[DFT (r2SCAN)] Cs4AuBr3 in Cmmm, no. 65: effective mass of electrons = 0.65 m0
[MACE-MPA-0 (machine-learned potential)] InAl5P3Sb3 in P3m1, no. 156: bulk modulus K = 64 GPa
[r²SCAN+rVV10] MgCd2ZnO4 in Imma, no. 74: volume per atom = 11.1 Å^3/atom
[PET-OMat-S (machine-learned potential)] MgSnSe2 in R-3m, no. 166: volume per atom = 24.6 Å^3/atom
[BEEF-vdW] GaSb3Se4Te2 in R3m, no. 160, -0.8% biaxial strain in the (0001) plane (remark: doubtful: the gap is so narrow that the bands may be crossed or inverted): theoretical E_g^dir = 0.477 eV
[TPSS] LaNb2Al4 in I4/mmm: theoretical bandgap = 0.00 eV
[DFT (r2SCAN)] Na2PdO3 in C2/m, no. 12: effective mass of electrons = 1.39 m0
[DFT-PBEsol] ZnCo2In in P4/mmm, no. 123: density of states N(E) averaged over approximately E_F ± 0.2 eV = 0.758 states/eV per atom, mean Fermi speed = 2.844 10⁵ m/s, Hill shear modulus = 78.57 GPa, E_VRH = 203.8 GPa, ν_VRH = 0.297, v_L (polycrystal) = 5.340 km s⁻¹
[MS0] BaSeWO6 in P3, no. 143: volume per atom = 16.1 Å^3/atom
[hybrid DFT (HSE06)] AgCu2AsO4 in I-42m, no. 121 (remark: doubtful: it relaxed to a cell whose proportions differ from the given one's by over 8%): theoretical bandgap = 0.47 eV
[DFT-PBEsol] LuGeTe in P4/nmm, no. 129: ρ = 9.049 g/cm^3, ⟨d_NN⟩ = 2.904 Å, a-axis lattice constant = 3.923 Å, c = 8.947 Å, ⟨d⟩ from the Lu site to its 9 NNs = 3.029 Å
[DFT-PBEsol] Li2GaBO4 in I-4, no. 82: stiffness matrix element C33 = 161.5 GPa, stiffness matrix element C44 = 107.7 GPa, ν_VRH = 0.266, v_L (polycrystal) = 7.509 km s⁻¹, transverse sound velocity v_t of the polycrystalline aggregate = 4.239 km s⁻¹, Debye temperature from elastic constants = 677.0 K